Relaxed structures from a DFT study of Cl on P's site in InAlP2 (P-4m2)

They can include metastable forms and reference structures, such as a clean host or a free molecule. Learned potentials proposed many of the starting structures, and made any amorphous part.

A periodic cell (Al12ClIn12P23, charge +2), relaxed in r2SCAN:
48
Lattice="-4.0164 -8.0328 -5.6938 4.0164 -8.0328 5.6938 -8.0328 4.0164 5.6938" pbc="T T T"
Al -6.197 -6.028 -2.717
P -2.057 -12.053 -1.582
P -6.011 -8.044 -1.549
P -2.023 -8.05 -1.543
P -6.004 -4.011 -1.545
P -2.018 -4.005 -1.542
In -4.021 -8.02 0.027
In -8.01 -4.04 0.025
In -4.011 -4.027 0.035
P -4.02 -10.037 1.55
P -8.012 -2.006 1.53
Cl -0.014 -14.062 1.633
P -0.014 -10.041 1.576
P -8.02 -6.039 1.557
P -4.004 -6.026 1.566
P -0.007 -6.022 1.558
P -4.026 -2.01 1.556
P -0.011 -2.003 1.568
Al -6.031 -10.035 2.817
Al -10.026 -6.014 2.82
Al -6.009 -6.013 2.841
Al -2.037 -2.014 2.85
Al -2.039 -10.039 2.855
Al -2.005 -6.026 2.861
Al -6.018 -2.013 2.865
Al -9.836 -2.012 2.995
P -5.966 -12.037 4.117
P -5.98 -8.043 4.129
P -2.004 -8.038 4.14
P 1.967 -8.031 4.109
P -6.029 -4.022 4.144
P -2.013 -4.015 4.135
P -6.018 0.004 4.136
In -8.037 -7.752 5.483
In -8.024 3.738 5.475
In -0.015 -8.059 5.699
In -3.989 -8.009 5.707
In -8.02 -3.996 5.701
In -4.017 -4.012 5.683
In -0.027 -3.992 5.694
In -8.012 -0.017 5.696
In -4.021 -0.004 5.694
P -4.004 -6.01 7.245
P 0.002 -6.023 7.211
P -4.012 -2.01 7.234
Al -6.006 -6.039 8.514
Al -1.996 -6.037 8.527
Al -6.012 -2.008 8.502

A periodic cell (Al12ClIn12P23), relaxed in r2SCAN:
48
Lattice="-4.0164 -8.0328 -5.6938 4.0164 -8.0328 5.6938 -8.0328 4.0164 5.6938" pbc="T T T"
Cl -3.994 -5.996 -3.191
Al -2.054 -9.969 -2.911
Al -6.246 -6.015 -2.547
P -2.072 -12.038 -1.729
P -6.071 -8.073 -1.452
P -1.941 -8.086 -1.457
P -6.089 -3.954 -1.444
P -1.958 -3.925 -1.444
In -3.998 -8.024 0.02
In -8.136 -3.986 0.043
In -4.021 -3.991 0.04
In 0.049 -3.827 0.076
P 0.013 -10.38 1.431
P -0.038 -6.026 1.434
P -3.959 -10.071 1.494
P -8.054 -6.008 1.546
P -4.015 -6.014 1.548
P -0.015 -1.671 1.458
P -8.077 -1.967 1.577
P -4.032 -1.978 1.574
Al 1.93 -6.048 2.742
Al -5.96 -10.06 2.763
Al -1.956 -10.098 2.788
Al -6.031 -6.024 2.821
Al -1.986 -6.031 2.808
Al -1.983 -1.954 2.811
Al -6.045 -1.998 2.869
Al -9.787 -1.983 3.203
P -5.982 -8.057 4.041
P 1.924 -8.081 3.973
P -5.999 -12.055 4.05
P -1.976 -8.066 4.077
P -6.017 -4.031 4.126
P -1.968 -4.002 4.075
P -6.031 0.025 4.139
In -8.094 -11.563 5.441
In -8.07 -8.531 5.435
In 0.029 -8.066 5.645
In -4.007 -8.038 5.619
In -3.976 -4.017 5.635
In 0.047 -4.023 5.627
In -7.964 -4.196 5.759
In -4.073 -0.026 5.751
P -3.984 -6.043 7.177
P 0.065 -6.036 7.206
P -4.02 -2.05 7.236
Al -6.03 -6.098 8.434
Al -1.984 -6.035 8.49

A periodic cell (Al12ClIn12P23, charge +1, atomic moments summing to 0.5 μB), relaxed in r2SCAN with forces of up to 0.14 eV/Å left:
48
Lattice="-4.0164 -8.0328 -5.6938 4.0164 -8.0328 5.6938 -8.0328 4.0164 5.6938" pbc="T T T"
Cl -3.987 -6.055 -3.564
Al -6.229 -6.062 -2.606
P -2.083 -12.076 -1.652
P -6.044 -8.098 -1.491
P -1.976 -8.103 -1.491
P -6.045 -4.021 -1.485
P -1.98 -4 -1.484
In -4.004 -8.056 0.029
In -4.007 -4.048 0.04
In -8.06 -4.038 0.057
P -0.001 -10.234 1.508
P -3.994 -10.082 1.534
P -0.022 -6.062 1.508
P -0.01 -1.893 1.516
P -8.032 -6.059 1.561
P -4.009 -6.055 1.562
P -8.054 -2.018 1.576
P -4.031 -2.033 1.569
Al -6 -10.076 2.808
Al -1.999 -10.098 2.831
Al -1.997 -6.061 2.848
Al -10.051 -6.022 2.812
Al -6.015 -6.047 2.843
Al -2.012 -2.027 2.835
Al -6.029 -2.041 2.876
Al -9.841 -2.033 3.107
P 1.932 -8.092 4.044
P -5.954 -12.086 4.08
P -5.968 -8.075 4.09
P -1.994 -8.085 4.121
P -6.022 -4.057 4.148
P -1.991 -4.043 4.12
P -6.018 -0.022 4.146
In -8.056 -8.128 5.479
In -3.997 -8.058 5.683
In 0.003 -8.096 5.686
In -7.992 -4.124 5.742
In -3.998 -4.04 5.675
In 0.005 -4.039 5.681
In -4.044 -0.054 5.738
In -7.992 0.034 5.741
P -3.997 -6.054 7.221
P 0.039 -6.066 7.222
P -4.019 -2.061 7.257
Al -6.019 -6.102 8.483
Al -1.989 -6.077 8.514
Al -6.057 -2.051 8.487
In -4.03 -4.035 11.153

A periodic cell (Al12ClIn12P23), relaxed in r2SCAN with forces of up to 0.24 eV/Å left:
48
Lattice="-4.0164 -8.0328 -5.6938 4.0164 -8.0328 5.6938 -8.0328 4.0164 5.6938" pbc="T T T"
Cl -3.975 -5.933 -3.178
Al -2.059 -10.011 -2.903
Al -6.269 -6.052 -2.538
Al -1.781 -6.035 -2.487
P -2.077 -12.081 -1.725
P -6.062 -8.108 -1.453
P -1.951 -8.122 -1.461
P -6.096 -3.99 -1.436
P -1.952 -3.957 -1.423
In -3.997 -8.057 0.03
In -4.02 -4.022 0.048
In -8.143 -4.015 0.05
In 0.051 -3.852 0.086
P 0.004 -10.399 1.432
P -0.041 -6.055 1.439
P -3.965 -10.107 1.498
P -0.015 -1.697 1.47
P -8.059 -6.041 1.551
P -4.023 -6.048 1.555
P -8.088 -2.004 1.589
P -4.038 -2.009 1.583
Al 1.927 -6.091 2.745
Al -5.966 -10.098 2.769
Al -1.963 -10.131 2.796
Al -6.04 -6.059 2.83
Al -1.99 -6.065 2.812
Al -1.986 -1.991 2.811
Al -6.054 -2.033 2.876
P -5.989 -8.095 4.049
P 1.92 -8.123 3.976
P -6.008 -12.09 4.057
P -1.981 -8.098 4.085
P -6.025 -4.065 4.132
P -1.977 -4.037 4.08
P -6.033 -0.01 4.145
In -8.104 -11.594 5.448
In -8.077 -8.559 5.443
In -4.013 -8.078 5.629
In 0.027 -8.101 5.649
In -3.984 -4.052 5.64
In 0.041 -4.055 5.629
In -4.071 -0.055 5.75
In -7.975 -4.218 5.76
P -3.991 -6.079 7.182
P 0.053 -6.068 7.209
P -4.021 -2.081 7.235
Al -6.037 -6.141 8.441
Al -1.994 -6.069 8.498

A periodic cell (Al24ClIn24P47, charge +2), relaxed in r2SCAN:
96
Lattice="0 8.0328 11.3876 8.0328 -12.0491 0 8.0328 12.0491 0" pbc="T T T"
In 4.061 -0.029 0.005
In 12.012 -0.024 0.003
In 4.056 4.044 0.007
In 12.014 4.042 0.007
P 4.027 -2.018 1.55
P 8.037 -2.008 1.549
P 12.043 -2.016 1.545
P 4.034 2.007 1.523
P 8.035 2.005 1.541
P 12.04 2.008 1.525
P 4.029 6.033 1.549
P 8.036 6.023 1.547
P 12.04 6.033 1.546
Cl 8.018 -10.042 1.632
P 8.033 -6.029 1.569
P 8.031 10.047 1.569
Al 5.997 -6.019 2.84
Al 10.067 -6.018 2.837
Al 6.032 -2.012 2.845
Al 10.039 -2.012 2.846
Al 10.028 2.008 2.849
Al 6.033 6.029 2.847
Al 10.036 6.028 2.848
Al 5.998 10.035 2.843
Al 10.065 10.035 2.839
Al 6.042 2.008 2.85
Al 2.213 2.009 2.994
Al 13.878 2.008 2.977
P 6.026 -4.021 4.134
P 10.043 -4.023 4.134
P 6.028 -0.002 4.133
P 10.044 -0.001 4.133
P 6.033 4.018 4.132
P 10.04 4.015 4.133
P 14.075 4.027 4.148
P 6.033 8.037 4.136
P 10.038 8.038 4.134
P 1.997 -0.012 4.15
P 14.073 -0.01 4.151
P 2 4.03 4.152
In 8.034 -4.023 5.676
In 4.04 0.002 5.698
In 8.036 0.009 5.678
In 12.031 0 5.699
In 4.046 4.019 5.697
In 8.037 4.019 5.691
In 12.03 4.019 5.691
In 4.022 8.033 5.678
In 8.035 8.032 5.692
In 12.047 8.029 5.679
In 8.034 12.055 5.732
In 8.035 16.057 5.729
P 8.038 -6.015 7.243
P 8.033 -2.011 7.22
P 4.013 2.011 7.236
P 8.037 2.005 7.237
P 12.057 2.012 7.233
P 4.026 6.027 7.23
P 8.034 6.024 7.235
P 12.046 6.022 7.23
P 4.024 10.036 7.232
P 8.034 10.035 7.245
P 12.043 10.037 7.228
P 8.033 14.058 7.26
Al 6.027 -2.008 8.492
Al 10.037 -2.008 8.492
Al 6.021 2.027 8.514
Al 10.051 2.027 8.515
Al 2.024 6.006 8.516
Al 6.032 6.02 8.532
Al 10.037 6.02 8.529
Al 14.047 6.005 8.512
Al 6.026 10.04 8.537
Al 10.04 10.04 8.536
Al 6.019 14.061 8.544
Al 10.046 14.06 8.542
P 5.971 -0.011 9.809
P 10.1 -0.012 9.809
P 2.014 4.02 9.834
P 6.029 4.012 9.832
P 10.046 4.014 9.83
P 14.06 4.022 9.834
P 2.068 8.044 9.811
P 6.038 8.03 9.823
P 10.036 8.029 9.822
P 14.004 8.042 9.807
P 6.034 12.05 9.827
P 10.036 12.05 9.826
In 8.034 0.293 11.158
In 8.034 19.792 11.158
In 4.023 4.018 11.377
In 8.038 4.042 11.376
In 12.051 4.017 11.377
In 8.037 8.032 11.382
In 8.035 12.048 11.385
In 8.037 16.042 11.379

A periodic cell (Al24ClIn24P47, charge +1, atomic moments summing to 0.4 μB), relaxed in r2SCAN:
96
Lattice="0 8.0328 11.3876 8.0328 -12.0491 0 8.0328 12.0491 0" pbc="T T T"
In 8.031 -4.08 0.02
In 4.018 -4.014 -0.001
In 12.041 -4.015 0
In 4.026 -0.018 0.022
In 8.029 -0.019 0.021
In 12.028 -0.013 0.02
In 4.025 4.03 0.016
In 8.031 4.024 0.005
In 12.031 4.027 0.013
In 8.029 8.105 0.014
P 8.028 -6.173 1.507
P 8.025 6.055 1.53
P 8.028 10.188 1.514
P 4.017 -2.015 1.561
P 8.025 -2.046 1.555
P 12.041 -2.012 1.559
P 4.001 2.006 1.565
P 8.033 2.005 1.552
P 12.066 2.01 1.568
P 4.017 6.027 1.556
P 12.04 6.025 1.551
Cl 8.028 -10.022 2.113
Al 6.021 -6.046 2.823
Al 10.033 -6.047 2.825
Al 6.031 6.032 2.844
Al 10.024 6.031 2.837
Al 6.023 10.06 2.828
Al 10.032 10.061 2.827
Al 6.023 -2.021 2.857
Al 10.03 -2.021 2.852
Al 6.032 2.01 2.861
Al 10.029 2.011 2.861
Al 2.202 2.011 3.094
Al 13.863 2.013 3.099
P 6.033 -4.043 4.127
P 10.025 -4.04 4.124
P 6.024 -0.004 4.144
P 10.036 -0.004 4.14
P 6.031 4.023 4.142
P 10.032 4.025 4.138
P 6.039 8.049 4.12
P 10.019 8.045 4.115
P 2.019 -0.032 4.207
P 14.039 -0.034 4.21
P 2.026 4.052 4.213
P 14.04 4.058 4.215
In 8.03 -4.023 5.688
In 4.046 -0.006 5.732
In 8.031 0.002 5.694
In 12.008 -0.017 5.733
In 4.06 4.037 5.733
In 8.033 4.025 5.701
In 12.001 4.039 5.725
In 4.021 8.026 5.657
In 8.03 8.034 5.692
In 12.034 8.02 5.656
In 8.03 12.045 5.75
In 8.033 16.064 5.751
P 8.028 -2.015 7.241
P 4.01 2.015 7.248
P 8.027 2.009 7.242
P 12.046 2.014 7.243
P 8.027 6.033 7.249
P 4.029 10.01 7.233
P 12.025 10.014 7.224
P 8.026 -6.012 7.263
P 4.034 6.048 7.25
P 12.022 6.043 7.25
P 8.024 10.024 7.263
P 8.027 14.052 7.278
Al 5.994 -2.019 8.496
Al 10.056 -2.021 8.502
Al 6.014 2.028 8.531
Al 10.039 2.027 8.527
Al 2.019 6.01 8.531
Al 14.033 6.007 8.53
Al 10.031 10.033 8.55
Al 6.03 6.03 8.56
Al 10.022 6.028 8.559
Al 6.019 10.033 8.558
Al 6.011 14.059 8.562
Al 10.043 14.061 8.562
P 5.95 -0.01 9.782
P 10.111 -0.007 9.78
P 2.005 4.024 9.848
P 6.031 4.013 9.848
P 10.031 4.011 9.846
P 14.053 4.022 9.848
P 2.073 8.031 9.798
P 13.978 8.033 9.789
P 6.02 12.044 9.846
P 10.039 12.042 9.841
P 6.026 8.033 9.858
P 10.032 8.035 9.853
In 8.024 -3.96 11.183
In 8.031 -0.052 11.17

A periodic cell (Al24ClIn24P47), relaxed in r2SCAN:
96
Lattice="0 8.0328 11.3876 8.0328 -12.0491 0 8.0328 12.0491 0" pbc="T T T"
In 4.019 -4.016 0.013
In 12.038 -4.016 0.01
In 3.99 -0.001 0.022
In 8.026 -0.025 0.049
In 12.063 -0.008 0.015
In 3.987 4.024 0.005
In 12.069 4.027 0.001
In 8.025 4.051 0.003
In 8.028 8.216 0.039
In 8.032 -4.191 0.059
P 8.027 -6.347 1.461
P 8.027 -2.089 1.542
P 8.027 6.102 1.516
P 8.024 10.359 1.465
P 4.003 -2.006 1.565
P 12.046 -2.009 1.563
P 3.981 2.018 1.588
P 8.029 2.027 1.561
P 12.072 2.015 1.578
P 4.003 6.02 1.557
P 12.052 6.019 1.559
Cl 8.041 -9.975 2.559
Al 6.054 -6.069 2.811
Al 9.999 -6.075 2.811
Al 6.022 -2.03 2.846
Al 10.027 -2.027 2.848
Al 6.029 6.045 2.828
Al 10.021 6.041 2.827
Al 6.051 10.091 2.81
Al 9.996 10.093 2.812
Al 6.024 2.009 2.865
Al 10.03 2.007 2.863
Al 2.238 2.019 3.191
Al 13.801 2.019 3.189
P 6.03 -4.051 4.118
P 10.014 -4.054 4.113
P 6.032 -0.013 4.144
P 10.031 -0.011 4.149
P 6.038 4.034 4.133
P 10.021 4.031 4.132
P 6.045 8.063 4.101
P 10.002 8.061 4.097
P 2.052 -0.049 4.257
P 14.006 -0.049 4.253
P 2.068 4.084 4.276
P 13.994 4.085 4.268
In 4.021 8.017 5.639
In 12.021 8.016 5.639
In 8.024 -4.019 5.695
In 8.03 -0.003 5.712
In 8.031 4.025 5.704
In 8.025 8.033 5.691
In 4.075 -0.021 5.762
In 11.987 -0.015 5.768
In 4.097 4.065 5.769
In 11.966 4.057 5.761
In 8.028 12.05 5.753
In 8.029 16.076 5.753
P 4.032 9.996 7.23
P 12.008 9.993 7.227
P 8.027 -6.007 7.27
P 8.023 -2.018 7.255
P 4.014 2.021 7.271
P 8.027 2.017 7.25
P 12.038 2.026 7.271
P 8.026 6.034 7.258
P 4.046 6.068 7.276
P 12.006 6.06 7.27
P 8.026 10.022 7.267
P 8.026 14.062 7.285
Al 5.963 -2.029 8.506
Al 10.077 -2.031 8.513
Al 2.015 6.022 8.546
Al 14.032 6.017 8.537
Al 6.021 2.026 8.554
Al 10.03 2.022 8.554
Al 6.038 6.043 8.586
Al 10.013 6.037 8.583
Al 6.02 10.029 8.56
Al 10.025 10.027 8.566
Al 6.013 14.065 8.579
Al 10.037 14.066 8.58
P 5.978 -0.008 9.771
P 10.076 -0.008 9.777
P 2.037 8.022 9.806
P 14.007 8.021 9.789
P 2.002 4.033 9.864
P 6.039 4.019 9.866
P 10.019 4.014 9.864
P 14.055 4.034 9.86
P 6.025 8.045 9.886
P 10.028 8.038 9.885
P 6.008 12.04 9.85
P 10.046 12.041 9.854
In 8.016 -3.507 11.224
In 8.024 -0.513 11.203

A periodic cell (Al12ClIn12P23, charge +2), relaxed in HSE06:
48
Lattice="-4.0164 -8.0328 -5.6938 4.0164 -8.0328 5.6938 -8.0328 4.0164 5.6938" pbc="T T T"
Al -6.2 -6.029 -2.712
P -2.068 -12.053 -1.578
P -2.02 -8.053 -1.536
P -6.009 -8.047 -1.541
P -6.003 -4.009 -1.54
P -2.017 -4.001 -1.538
In -4.047 -12.021 0.007
In -4.018 -8.014 0.027
In -8.007 -4.038 0.027
In -4.011 -4.035 0.032
P -4.027 -10.029 1.547
P -8.015 -6.039 1.549
P -8.014 -2.006 1.53
P -4.027 -2.018 1.547
Cl -0.017 -14.058 1.638
P -0.012 -10.047 1.572
P -4.008 -6.027 1.565
P -0.001 -6.024 1.556
P -0.007 -2.002 1.568
Al -6.039 -10.038 2.818
Al -10.02 -6.015 2.819
Al -6.01 -6.011 2.847
Al -2.039 -2.013 2.846
Al -2.041 -10.038 2.851
Al -2.004 -6.023 2.859
Al -6.016 -2.011 2.863
Al -9.84 -2.012 2.999
P -5.961 -12.04 4.124
P -5.97 -8.045 4.132
P -2.003 -8.037 4.14
P 1.957 -8.031 4.113
P -2.008 -4.012 4.138
P -6.025 0.003 4.145
P -6.03 -4.017 4.15
In -8.037 -7.747 5.47
In -8.028 3.733 5.468
In -0.02 -8.061 5.703
In -3.984 -8.011 5.708
In -8.019 -4 5.704
In -4.014 -4.014 5.679
In -8.016 -0.015 5.701
In -4.023 -0.003 5.69
P -3.999 -6.01 7.237
P 0.001 -6.023 7.207
P -4.012 -2.01 7.218
Al -6.002 -6.038 8.511
Al -1.995 -6.04 8.529
Al -6.005 -2.008 8.502

A periodic cell (Al12ClIn12P23, charge +1, net moment 1 μB), relaxed in HSE06:
48
Lattice="-4.0164 -8.0328 -5.6938 4.0164 -8.0328 5.6938 -8.0328 4.0164 5.6938" pbc="T T T"
Cl -4.01 -5.997 -3.597
Al -6.209 -6.02 -2.619
P -2.095 -12.049 -1.67
P -6.035 -8.062 -1.492
P -1.981 -8.07 -1.495
P -6.042 -3.977 -1.481
P -1.986 -3.963 -1.489
In -4.004 -8.019 0.026
In -8.066 -4.01 0.045
In -4.009 -4.011 0.038
In 0.028 -3.928 0.045
P 0.001 -10.212 1.493
P -3.991 -10.05 1.519
P -8.031 -6.029 1.549
P -0.026 -6.024 1.483
P -0.011 -1.835 1.499
P -4.008 -6.019 1.555
P -8.055 -1.986 1.56
P -4.029 -1.999 1.56
Al -6 -10.054 2.792
Al -1.997 -10.064 2.821
Al -10.056 -5.982 2.794
Al -6.016 -6.01 2.835
Al -1.994 -6.027 2.837
Al -2.007 -1.987 2.826
Al -6.033 -2.003 2.866
Al -9.843 -1.997 3.099
P 1.922 -8.06 4.024
P -5.96 -12.056 4.076
P -5.96 -8.051 4.077
P -1.99 -8.051 4.118
P -6.029 -4.02 4.144
P -1.989 -4.008 4.113
P -6.03 0.01 4.15
In -8.06 -8.07 5.436
In 0.007 -8.063 5.678
In -3.992 -8.025 5.673
In -7.997 -4.097 5.734
In -3.999 -4.016 5.657
In 0.004 -4.011 5.673
In -4.045 -0.019 5.721
P -3.986 -6.023 7.207
P 0.044 -6.035 7.207
P -4.016 -2.034 7.231
Al -6.013 -6.072 8.466
Al -1.981 -6.048 8.509
Al -6.061 -2.025 8.459
In -4.046 -3.963 11.137

A periodic cell (Al12ClIn12P23), relaxed in HSE06:
48
Lattice="-4.0164 -8.0328 -5.6938 4.0164 -8.0328 5.6938 -8.0328 4.0164 5.6938" pbc="T T T"
Cl -3.995 -5.993 -3.179
Al -2.063 -9.975 -2.922
Al -6.249 -6.016 -2.547
P -2.064 -12.035 -1.723
P -6.066 -8.081 -1.454
P -1.94 -8.091 -1.463
P -6.082 -3.946 -1.447
P -1.955 -3.921 -1.44
In -3.993 -8.021 0.019
In -8.131 -3.99 0.041
In -4.016 -3.994 0.039
In 0.043 -3.819 0.092
P 0.015 -10.404 1.411
P -0.03 -6.027 1.417
P -0.013 -1.645 1.435
P -3.962 -10.07 1.489
P -8.054 -6.014 1.544
P -4.008 -6.014 1.549
P -8.074 -1.969 1.569
P -4.029 -1.979 1.566
Al 1.925 -6.049 2.75
Al -5.961 -10.06 2.773
Al -1.947 -10.09 2.776
Al -6.028 -6.016 2.824
Al -1.973 -6.032 2.808
Al -1.972 -1.961 2.798
Al -6.042 -1.998 2.868
Al -9.786 -1.981 3.202
P -5.99 -8.05 4.048
P 1.935 -8.086 3.98
P -6.006 -12.061 4.058
P -1.981 -8.067 4.088
P -6.029 -4.026 4.143
P -1.972 -4.003 4.084
P -6.042 0.022 4.152
In -8.096 -11.544 5.437
In -8.073 -8.546 5.43
In 0.035 -8.063 5.642
In -4.013 -8.032 5.625
In -3.98 -4.014 5.64
In 0.052 -4.025 5.626
In -4.073 -0.03 5.749
In -7.976 -4.205 5.771
P -3.989 -6.037 7.18
P 0.062 -6.038 7.199
P -4.023 -2.05 7.244
Al -6.042 -6.097 8.429
Al -1.983 -6.04 8.492

A periodic cell (Al12ClIn12P23, charge +1, net moment 1 μB), relaxed in HSE06:
48
Lattice="-4.0164 -8.0328 -5.6938 4.0164 -8.0328 5.6938 -8.0328 4.0164 5.6938" pbc="T T T"
Cl -4.009 -5.944 -3.602
Al -6.21 -6.012 -2.622
P -2.085 -12.049 -1.663
P -6.035 -8.059 -1.503
P -1.986 -8.066 -1.499
P -6.049 -3.972 -1.477
P -1.984 -3.961 -1.483
In -4.009 -8.025 0.025
In -8.075 -4.018 0.045
In -4.011 -4.003 0.039
P -0.008 -10.188 1.488
P -3.994 -10.057 1.519
P -3.999 -6.019 1.549
P -0.022 -6.014 1.494
P -0.014 -1.835 1.485
P -8.037 -6.035 1.556
P -8.049 -1.993 1.556
P -4.028 -1.991 1.565
Al -6.002 -10.063 2.796
Al -2.003 -10.06 2.826
Al -10.068 -5.982 2.791
Al -6.011 -6.018 2.825
Al -1.992 -6.029 2.843
Al -1.999 -1.991 2.823
Al -6.032 -2.012 2.869
Al -9.833 -1.991 3.098
P 1.935 -8.074 4.02
P -5.963 -12.066 4.072
P -5.966 -8.055 4.08
P -1.996 -8.051 4.127
P -6.027 -4.032 4.142
P -1.994 -4.009 4.117
P -6.021 0.005 4.146
In -8.056 -8.031 5.44
In 0.016 -8.065 5.669
In -3.999 -8.027 5.679
In -7.998 -4.071 5.731
In -4.002 -4.019 5.661
In 0.003 -4.017 5.672
In -4.039 -0.019 5.719
In -7.996 0.087 5.735
P -3.987 -6.025 7.212
P 0.045 -6.042 7.205
P -4.017 -2.033 7.234
Al -6.017 -6.077 8.462
Al -1.978 -6.053 8.508
Al -6.056 -2.032 8.47
In -4.041 -3.931 11.15

A periodic cell (Al12ClIn12P23, charge +2), relaxed in DD-RSH-CAM:
48
Lattice="-4.0164 -8.0328 -5.6938 4.0164 -8.0328 5.6938 -8.0328 4.0164 5.6938" pbc="T T T"
Al -6.194 -6.029 -2.718
P -2.068 -12.053 -1.583
P -2.022 -8.052 -1.544
P -6.006 -8.045 -1.549
P -6 -4.01 -1.548
P -2.019 -4.002 -1.545
In -4.047 -12.02 0.008
In -4.017 -8.014 0.027
In -8.005 -4.039 0.026
In -4.01 -4.035 0.032
P -8.016 -2.006 1.533
Cl -0.017 -14.058 1.638
P -0.012 -10.052 1.579
P -4.029 -10.029 1.554
P -8.014 -6.041 1.555
P -4.008 -6.027 1.573
P 0 -6.024 1.562
P -4.029 -2.019 1.553
P -0.007 -1.997 1.574
Al -6.04 -10.038 2.819
Al -10.02 -6.015 2.819
Al -6.01 -6.012 2.849
Al -2.039 -2.013 2.846
Al -2.042 -10.039 2.851
Al -2.004 -6.023 2.859
Al -6.018 -2.011 2.864
Al -9.845 -2.012 2.994
P -5.959 -12.038 4.12
P -5.969 -8.047 4.128
P -2.003 -8.037 4.134
P 1.957 -8.03 4.108
P -6.031 -4.017 4.145
P -2.007 -4.012 4.132
P -6.026 0.003 4.139
In -8.037 -7.761 5.478
In -8.028 3.747 5.475
In -0.02 -8.061 5.703
In -3.983 -8.009 5.708
In -8.021 -4.002 5.705
In -4.014 -4.014 5.678
In -8.018 -0.013 5.702
In -4.021 -0.003 5.688
P -3.998 -6.009 7.243
P 0.001 -6.023 7.211
P -4.012 -2.01 7.222
Al -6.002 -6.038 8.511
Al -1.994 -6.039 8.531
Al -6.004 -2.008 8.503

A periodic cell (Al12ClIn12P23), relaxed in DD-RSH-CAM:
48
Lattice="-4.0164 -8.0328 -5.6938 4.0164 -8.0328 5.6938 -8.0328 4.0164 5.6938" pbc="T T T"
Cl -3.996 -5.992 -3.183
Al -2.063 -9.974 -2.922
Al -6.244 -6.016 -2.55
P -2.06 -12.034 -1.729
P -6.065 -8.08 -1.461
P -1.939 -8.09 -1.47
P -6.083 -3.946 -1.453
P -1.954 -3.921 -1.446
In -3.992 -8.02 0.018
In -8.133 -3.99 0.041
In -4.016 -3.995 0.038
In 0.057 -8.225 0.079
In 0.044 -3.816 0.093
P 0.015 -10.408 1.418
P -0.031 -6.028 1.419
P -0.014 -1.641 1.442
P -3.963 -10.07 1.494
P -8.054 -6.015 1.549
P -4.008 -6.014 1.555
P -8.076 -1.968 1.572
P -4.03 -1.979 1.571
Al -5.961 -10.06 2.776
Al -1.947 -10.09 2.776
Al -6.028 -6.015 2.825
Al -1.972 -6.032 2.808
Al 1.924 -6.05 2.751
Al -1.972 -1.961 2.798
Al -6.044 -1.998 2.868
Al -9.791 -1.981 3.198
P 1.938 -8.087 3.974
P -5.993 -8.049 4.044
P -6.011 -12.063 4.053
P -1.98 -8.067 4.082
P -6.03 -4.025 4.137
P -1.97 -4.003 4.078
P -6.043 0.022 4.146
In -8.097 -11.547 5.445
In -8.074 -8.544 5.438
In 0.037 -8.063 5.642
In -4.013 -8.031 5.623
In -3.979 -4.013 5.639
In 0.054 -4.025 5.625
In -4.073 -0.032 5.75
P -3.988 -6.036 7.185
P 0.064 -6.038 7.203
P -4.023 -2.052 7.252
Al -6.041 -6.098 8.428
Al -1.982 -6.041 8.491

A periodic cell (Al12ClIn12P23, charge +1, net moment 1 μB), relaxed in DD-RSH-CAM:
48
Lattice="-4.0164 -8.0328 -5.6938 4.0164 -8.0328 5.6938 -8.0328 4.0164 5.6938" pbc="T T T"
Cl -4.01 -5.948 -3.603
Al -6.205 -6.012 -2.626
P -2.084 -12.048 -1.669
P -6.033 -8.058 -1.51
P -1.987 -8.065 -1.505
P -6.048 -3.973 -1.484
P -1.985 -3.962 -1.49
In -4.008 -8.024 0.025
In -8.074 -4.018 0.044
In -4.011 -4.004 0.038
P -0.008 -10.196 1.493
P -3.995 -10.057 1.526
P -0.022 -6.013 1.498
P -0.015 -1.826 1.491
P -8.037 -6.036 1.562
P -3.999 -6.019 1.556
P -8.051 -1.992 1.561
P -4.029 -1.992 1.571
Al -6.004 -10.063 2.798
Al -2.003 -10.06 2.825
Al -10.068 -5.982 2.791
Al -6.011 -6.018 2.827
Al -1.991 -6.029 2.844
Al -2 -1.99 2.823
Al -6.033 -2.012 2.869
Al -9.838 -1.991 3.094
P 1.937 -8.072 4.016
P -5.965 -12.065 4.069
P -5.968 -8.055 4.076
P -1.995 -8.052 4.121
P -6.028 -4.031 4.136
P -1.993 -4.008 4.111
P -6.022 0.005 4.141
In -8.057 -8.048 5.447
In 0.017 -8.065 5.67
In -3.999 -8.026 5.678
In -7.999 -4.074 5.733
In -4.002 -4.019 5.66
In 0.004 -4.016 5.673
In -4.038 -0.02 5.718
In -7.997 0.092 5.736
P -3.986 -6.024 7.218
P 0.046 -6.042 7.21
P -4.017 -2.034 7.239
Al -6.017 -6.076 8.462
Al -1.978 -6.052 8.509
Al -6.056 -2.031 8.471
In -4.041 -3.919 11.156
